Computed values

SrSi4O9 [#46] was studied in a search for surface states (r2SCAN), where its computed energy by which filled surface states extend into the bandgap equals 0.00 eV.